DFT results

## bare GaAs(110), recoil ejection of As from the surface, kick 50° from the outward normal at a random open azimuth to the As atom, which has 3 As-Ga bonds to the surface and is outermost, 1.35 nm² cell at 0 K, one trajectory after a recoil of 10.06 eV
r2SCAN molecular dynamics results
height gained by the arsenic atom after 15.84 fs: 0.51 Å
height gained by the arsenic atom after 32.37 fs: 1.04 Å
height gained by the arsenic atom after 48.48 fs: 1.53 Å
height gained by the arsenic atom after 65.7 fs: 2.00 Å
height gained by the arsenic atom after 86.68 fs: 2.51 Å
height gained by the arsenic atom after 112.17 fs: 3.03 Å